Computed values

Within r²SCAN, interstitial N at the coincidence interface of tetragonal MoSi2(110) with Ru(0001) (one impurity atom per 1.24 nm², near-coincidence match of 7:19 surface cells, in-plane rotation 4.2°, misfit accommodated by straining the ruthenium 1.6% and 1.3%) (remark: this method missed its lab check; an idealized interface, with no sites tried inside the Ru; the conductor would break within itself first) is found to have a Rice-Wang change in the work of separation per solute atom (negative if embrittling) (solute on the MoSi2 fracture surface) of -2.08 eV and a change in the work of separation per area (solute on the MoSi2 fracture surface) of -0.27 J/m². yttrium- and chlorine-doped TiO₂ anatase (1 Y in place of titanium and 1 Cl in place of oxygen in 8 formula units) (most stable arrangement identified, cell fully relaxed at 0 GPa) was studied in PBEsol (remark: the same calculation in r2SCAN+rVV10 missed its lab check; these methods wrongly put other TiO2 phases below rutile), where its energy relative to the rutile phase equals 65.9 meV per formula unit. CHCCH/RuAl(100) (Al-terminated) was studied in rev-vdW-DF2, where its net Bader charge on the adsorbate equals -1.64 e, its work function change on adsorption (one adsorbate per 1.07 nm²) equals 0.31 eV and its highest harmonic wavenumber of the adsorbate equals 3044 cm-1. Within RPBE//rev-vdW-DF2, the dissociation of adsorbed COOH into adsorbed COH and O on Ir(111) (remark: not checked against measurements) is found to have a reaction energy (each species adsorbed separately) of 0.35 eV.